{"compound": "Zr4C3N(11-20) surface", "space_group": "R-3m", "system": "t_film = 5.0 Å", "method": "r²SCAN", "remark": "doubtful: it includes the strain energy of another functional's geometry", "surface energy [J/m2]": 3.5}
{"compound": "ordered CdSe0.5S0.5(100) surface", "space_group": "Pmn2_1", "system": "t_film = 6.4 Å", "method": "r²SCAN", "surface energy [J/m2]": 0.4}
{"compound": "silicon carbide(11-20) surface", "space_group": "P3m1", "system": "t_film = 7.7 Å", "method": "GGA-PBEsol", "surface energy [J/m2]": 2.8, "experiment": "SiC (hexagonal, P63mc): mean surface energy 3 J/m²"}
{"compound": "zinc-blende GaAs", "space_group": "F-43m", "system": "(110) surface, 4.0 Å film", "method": "PBE+D3(BJ)", "remark": "doubtful: it includes the strain energy of another functional's geometry", "surface energy [J/m2]": 0.7, "experiment": "surface energy 0.86 J/m² (zinc-blende, (110) face)"}
{"compound": "beta-PtAl(110) surface", "system": "t_film = 8.7 Å", "method": "EAM (force field)", "surface energy [J/m2]": 1.2}
{"compound": "hawleyite (cadmium sulfide)", "system": "(110) surface, t_film = 6.3 Å", "method": "Stillinger-Weber (force field)", "surface energy [J/m2]": 0.9}
{"compound": "SrCu2As2", "space_group": "I4/mmm", "system": "(101) surface, 3.9 Å film", "method": "r²SCAN", "remark": "doubtful: it includes the strain energy of another functional's geometry", "surface energy [J/m2]": 0.7}
{"compound": "tetragonal rutile tin dioxide(100) surface", "system": "t_film = 11.9 Å", "method": "r2SCAN+rVV10", "remark": "doubtful: it includes the strain energy of another functional's geometry", "surface energy [J/m2]": 1.7}